Computed values

| formula | symmetry | case | functional | remark | result |
|---|---|---|---|---|---|
| rhombohedral AuNbP₂ | R-3m | - | PET-MAD-S 1.6 (machine-learned potential) | doubtful: it relaxed to a cell whose proportions differ from the given one's by over 8% | formation energy -0.15 eV per atom |
| tetragonal Ge₂SiN₄ | I-42d | - | HSE06@PBE | - | calculated smallest direct gap 4.048 eV |
| ordered SnS₀.₂₅Se₁.₇₅ | - | two-dimensional crystal | DFT (PBEsol) | - | calculated band gap 0.72 eV |
| tetragonal ordered SrZr₀.₅Ti₀.₅O₃ | P4/mmm | external pressure of 2 GPa | HSE03 | - | calculated band gap 3.13 eV |
| Pd2PtNi5 | Cmmm | - | DFT (PBE) | - | net magnetic moment 0.56 μB per atom |
| TaNbAs2 | Imm2 | - | DFT (PBEsol) | - | bulk modulus 184 GPa |
| hexagonal Li₆CS | P-6m2 | - | SevenNet-l3i5 (machine-learned potential) | - | bulk modulus 41 GPa |
| orthorhombic BaCl₂ (barium chloride) | Pnma | -0.75% (100) biaxial strain | DFT (PBEsol) | - | calculated smallest direct gap 4.826 eV |
| Al5Sb3Bi2 | R3m | - | PET-OMat-S (machine-learned potential) | - | volume 31.5 Å³ per atom |
| tetragonal BaSr₂Mn₂O₇ | I4/mmm | - | PBE+U | - | net magnetic moment 0.56 μB per atom |
| rhombohedral Tb₄Mn₃C₆ | R-3m | - | DFT (PBE) | - | volume 13.8 Å³ per atom |
| trigonal Co₃NiSiPb | P3m1 | -0.5% uniaxial deformation along [0001] | MACE-MPA-0 (machine-learned potential) | - | volume 13.4 Å³ per atom |
| CSi3 | P-4m2 | - | DFT (PBEsol) | - | volume 14.6 Å³ per atom |
| tetragonal BaPbSn₂O₆ | P4/mmm | -3% uniaxial deformation along [110] | DFT (PBE) | - | calculated band gap 0.81 eV |
| trigonal Co₂PdNi₃ | P3m1 | -4.5% (0001) biaxial strain | WC | - | calculated band gap 0.00 eV |
| SnSi4Ge5 | Cm | +2.4% uniaxial strain along [001] | DFT (PBEsol) | doubtful: the gap is so narrow that the bands may be inverted | hole mass (harmonic mean over directions) 0.096 m_e |